Calculated properties

harmonic transition-state theory on r2SCAN+rVV10//rev-vdW-DF2 run on reaction Ru(hfac)2(CO)2* → Ru(hfac)2(CO)* + CO* on Ru(0001) precovered with 0.6 hfac per nm², 1.59 nm² cell, hfac: hexafluoroacetylacetonate (remark: the same calculation in rev-vdW-DF2 missed its lab check on clean surfaces' barriers; any barrier to entering the layer is left out; may be too fast, as any rise to the separated fragments isn't counted) finished: log10 of the reactive sticking coefficient at 300 °C, neglecting site blocking by the layer = 0.0
harmonic transition-state theory on RPBE//rev-vdW-DF2 run on reaction SiH2I2* → SiH2I* + I* on Si-terminated PtSi(011) (axes b < a < c) precovered with 6.3 I per nm², supercell area of 1.58 nm² (remark: the barrier may be too high, as the path starts above the reactants' lowest state; the layer rearranges into a higher form than its reference, and a lower one may exist) finished: log10 of the reactive sticking coefficient at 300 °C, neglecting site blocking by the layer = -32.5
harmonic transition-state theory on rev-vdW-DF2 run on dissociation of adsorbed H₂O₂ into adsorbed OOH and H on Ir(111) at an EtCp precoverage of 1.9 nm⁻², supercell area of 1.61 nm² (remark: this method missed its lab check on clean surfaces' barriers; any barrier to entering the layer is left out) finished: log10 of the reactive sticking coefficient at 300 °C, neglecting site blocking by the layer = -0.1
harmonic transition-state theory on optB88-vdW//rev-vdW-DF2 run on Ta(CH₃)₃Cl₂* → Ta(CH₂)(CH₃)₂Cl₂* + H* on Cl-precovered, Si-terminated TaSi₂(10-12) (7.9 Cl/nm²), supercell area of 1.53 nm² (remark: the same calculation in rev-vdW-DF2 missed its lab check on clean surfaces' barriers; the surface itself rearranges; counts from the reactant's rearranged layer; the top may be too high, as its layer is in a higher form than the reactant's; may include a further rebuilding of the surface; may be too fast, as any rise to the separated fragments isn't counted) finished: log10 of the reactive sticking coefficient at 300 °C, neglecting site blocking by the layer = -20.5
harmonic transition-state theory on rev-vdW-DF2 run on reaction Cu(Me-amd)* → Cu* + Me-amd* on Al-terminated θ-CuAl2(001) precovered with 2.2 Me-amd per nm², 1.83 nm² cell, Me-amd: N,N'-dimethylacetamidinate (remark: this method missed its lab check on clean surfaces' barriers; the layer has a lower arrangement that the search missed; the saddle has no imaginary mode on a rigid slab; the surface itself rearranges; any barrier to entering the layer is left out; may be too fast, as any rise to the separated fragments isn't counted) finished: log10 of the reactive sticking coefficient at 300 °C, neglecting site blocking by the layer = 0.0
harmonic transition-state theory on optB88-vdW//rev-vdW-DF2 run on reaction Al(CH3)2Cl* → Al(CH3)Cl* + CH3* on Al-terminated RuAl(100) precovered with 2.5 Me-amd per nm², 1.61 nm² cell, Me-amd: N,N'-dimethylacetamidinate (remark: the same calculation in rev-vdW-DF2 missed its lab check on clean surfaces' barriers; the layer rearranges into a higher form than its reference, and a lower one may exist; any barrier to entering the layer is left out; may be too fast, as any rise to the separated fragments isn't counted) finished: log10 of the reactive sticking coefficient at 300 °C, neglecting site blocking by the layer = -1.1
harmonic transition-state theory on RPBE//rev-vdW-DF2 run on adsorbed SiH₄ → adsorbed SiH₃ + adsorbed H on Co/Si-terminated CoSi(100) bearing 3.2 Me-amd ligands per nm², 1.56 nm² cell, Me-amd: N,N'-dimethylacetamidinate (remark: the layer has a lower arrangement that the search missed) finished: log10 of the reactive sticking coefficient at 300 °C, neglecting site blocking by the layer = -9.5
harmonic transition-state theory on optB88-vdW//rev-vdW-DF2 run on elementary step SiH₄* → SiH₃* + H* on the Si termination of tetragonal WSi₂(112) at 8.0 nm⁻² Cl precoverage, supercell area of 1.24 nm² (remark: the same calculation in rev-vdW-DF2 missed its lab check on clean surfaces' barriers; the layer has a lower arrangement that the search missed; the surface itself rearranges; counts from the reactant's rearranged layer; may include a further rebuilding of the surface) finished: log10 of the reactive sticking coefficient at 300 °C, neglecting site blocking by the layer = -15.6
harmonic transition-state theory on RPBE//rev-vdW-DF2 run on SiHCl₃* → SiHCl₂* + Cl* on tetragonal MoSi₂(112), Si-terminated, 8.1 CO nm⁻² precoverage, supercell area of 1.24 nm² (remark: the layer has a lower arrangement that the search missed; the barrier may be too high, as the path starts above the reactants' lowest state; the surface itself rearranges; counts from the reactant's rearranged layer; the top may be too high, as its layer is in a higher form than the reactant's; may include a further rebuilding of the surface; a lower path, on which other bonds change too, may exist; may be too fast, as any rise to the separated fragments isn't counted) finished: log10 of the reactive sticking coefficient at 300 °C, neglecting site blocking by the layer = -17.4
harmonic transition-state theory on optB88-vdW//rev-vdW-DF2 run on the reaction MoF6* → MoF5* + F* on Mo(110) precovered with 14.3 Al per nm², 1.12 nm² cell (remark: the same calculation in rev-vdW-DF2 missed its lab check on clean surfaces' barriers; the saddle is mainly another motion than the bond's breaking; may be too fast, as any rise to the separated fragments isn't counted) finished: base-10 logarithm of the reactive sticking coefficient at 300 °C = 0.0
harmonic transition-state theory on optB88-vdW//rev-vdW-DF2 run on dissociation step *RhCl(PF₃)₂ → *RhCl(PF₃) + *PF₃ on Si/Rh(211) with 4.5 Si atoms per nm² already on the surface, supercell area of 1.78 nm² (remark: the same calculation in rev-vdW-DF2 missed its lab check on clean surfaces' barriers; no saddle, as the path falls straight to the products; may be too fast, as any rise to the separated fragments isn't counted; further bonds break past the saddle) finished: base-10 logarithm of the reactive sticking coefficient at 300 °C = 0.0
harmonic transition-state theory on RPBE//rev-vdW-DF2 run on the reaction SiH3Cl* → SiH3* + Cl* on Si-terminated NiSi2(111) precovered with 5.2 CH2CHCH2 per nm², 1.15 nm² cell (remark: the layer has a lower arrangement that the search missed; the surface itself rearranges; the layer rearranges into a higher form than its reference, and a lower one may exist; the search may have missed a lower arrangement of the layer; only an estimate, as no saddle converged) finished: log10 of the reactive sticking coefficient at 300 °C, neglecting site blocking by the layer = -32.7
harmonic transition-state theory on rev-vdW-DF2 run on reaction RhF6* → RhF5* + F* on Si-terminated MnP-type RhSi(011) (axes b < a < c) precovered with 10.1 F per nm², supercell area of 1.58 nm² (remark: this method missed its lab check on clean surfaces' barriers; the layer has a lower arrangement that the search missed; the saddle has no imaginary mode on a rigid slab; a structure isn't fully relaxed; the surface itself rearranges; the layer rearranges into a higher form than its reference, and a lower one may exist; may include a further rebuilding of the surface; any barrier to entering the layer is left out; may be too fast, as any rise to the separated fragments isn't counted) finished: log10 of the reactive sticking coefficient at 300 °C, neglecting site blocking by the layer = 0.0
harmonic transition-state theory on rev-vdW-DF2 run on the reaction AlCl3* → AlCl2* + Cl* on Al/Sc-terminated Al3Sc(111) precovered with 2.5 (MeCp) per nm², 2.03 nm² cell (remark: this method missed its lab check on clean surfaces' barriers; the saddle has no imaginary mode on a rigid slab; the surface itself rearranges; the layer rearranges into a higher form than its reference, and a lower one may exist; may include a further rebuilding of the surface; may be too fast, as any rise to the separated fragments isn't counted) finished: log10 of the reactive sticking coefficient at 300 °C, neglecting site blocking by the layer = 0.0
harmonic transition-state theory on RPBE//rev-vdW-DF2 run on reaction C6H6* → cyclo[CCHCHCHCHCH]* + H* on Ru/Si-terminated CsCl-type RuSi(110) precovered with 14.4 Si per nm², supercell area of 0.97 nm² finished: base-10 logarithm of the reactive sticking coefficient at 300 °C = -16.0
harmonic transition-state theory on RPBE//rev-vdW-DF2 run on reaction Ni(CH2CHCH2)(Cp)* → Ni(cyclo[CCHCHCHCH])(CH2CHCH2)* + H* on Ni-terminated δ-Ni2Si(100) (axes b < a < c) precovered with 5.7 CH3 per nm², supercell area of 1.05 nm² (remark: the layer rearranges into a higher form than its reference, and a lower one may exist; the barrier may be too low, as DFT didn't follow the whole path; any barrier to entering the layer is left out; may be too fast, as any rise to the separated fragments isn't counted) finished: log10 of the reactive sticking coefficient at 300 °C, neglecting site blocking by the layer = -17.8
harmonic transition-state theory on RPBE//rev-vdW-DF2 run on SiHCl₃* → SiCl₃* + H* on O-precovered, Si-terminated Mo₃Si(110) (16.3 O/nm²), supercell area of 1.35 nm² (remark: the surface itself rearranges; counts from the reactant's rearranged layer; the top may be too high, as its layer is in a higher form than the reactant's; the search may have missed a lower arrangement of the layer; may include a further rebuilding of the surface; only an estimate, as no saddle converged; may be too fast, as any rise to the separated fragments isn't counted) finished: log10 of the reactive sticking coefficient at 300 °C, neglecting site blocking by the layer = -18.6
harmonic transition-state theory on r2SCAN+rVV10//rev-vdW-DF2 run on elementary step Co(CH₂CHCH₂)(CO)₃* ⟶ Co(CH₂CHCH₂)(CO)₂* + CO* on CoSi₂(111) (Si termination) precovered with 2.7 N(CH₃)₂/nm², supercell area of 1.49 nm² (remark: the same calculation in rev-vdW-DF2 missed its lab check on clean surfaces' barriers; the path may rise further; any barrier to entering the layer is left out; only an estimate, as no saddle converged; may be too fast, as any rise to the separated fragments isn't counted) finished: log10 of the reactive sticking coefficient at 300 °C, neglecting site blocking by the layer = -2.1
harmonic transition-state theory on rev-vdW-DF2 run on reaction H2* → 2 H* on Si-terminated IrSi(011) (axes b < a < c) precovered with 15.3 Si per nm², supercell area of 1.57 nm² (remark: this method missed its lab check on clean surfaces' barriers; the layer is metastable) finished: base-10 logarithm of the reactive sticking coefficient at 300 °C = -6.4
harmonic transition-state theory on RPBE//rev-vdW-DF2 run on the reaction Ni(CH2CHCH2)(Cp)* → Ni(CH2CHCH)(Cp)* + H* on Al/Ni-terminated NiAl(110) precovered with 5.3 CH3 per nm², 0.94 nm² cell (remark: may be too fast, as any rise to the separated fragments isn't counted) finished: log10 of the reactive sticking coefficient at 300 °C, neglecting site blocking by the layer = -21.2
harmonic transition-state theory on r2SCAN+rVV10//rev-vdW-DF2 run on the reaction AlH3(N(CH3)3)* → AlH3* + N(CH3)3* on Al/Ir-terminated IrAl(110) precovered with 2.9 CH2CHCH2 per nm², 1.02 nm² cell (remark: the same calculation in rev-vdW-DF2 missed its lab check on clean surfaces' barriers; the barrier may be far too high, as the path may not begin at the reactant's lowest pose; only an estimate, as no saddle converged; may be too fast, as any rise to the separated fragments isn't counted) finished: log10 of the reactive sticking coefficient at 300 °C, neglecting site blocking by the layer = 0.0
harmonic transition-state theory on RPBE//rev-vdW-DF2 run on the reaction SiCl4* → SiCl3* + Cl* on Ni/Si-terminated NiSi(111) precovered with 1.9 dmap per nm², 1.54 nm² cell, dmap: 1-dimethylamino-2-propoxide (remark: the layer has a lower arrangement that the search missed; DFT didn't follow the whole path; may be too fast, as any rise to the separated fragments isn't counted) finished: log10 of the reactive sticking coefficient at 300 °C, neglecting site blocking by the layer = -19.4
harmonic transition-state theory on r2SCAN+rVV10//rev-vdW-DF2 run on reaction H2* → 2 H* on Si-terminated C54-TiSi2(111) precovered with 17.6 H per nm², supercell area of 1.36 nm² (remark: the same calculation in rev-vdW-DF2 missed its lab check on clean surfaces' barriers; the layer has a lower arrangement that the search missed; the barrier may be too high, as the path starts above the reactants' lowest state; the surface itself rearranges; the layer rearranges into a higher form than its reference, and a lower one may exist; the search may have missed a lower arrangement of the layer; may include a further rebuilding of the surface; DFT didn't follow the whole path) finished: log10 of the reactive sticking coefficient at 300 °C, neglecting site blocking by the layer = -5.4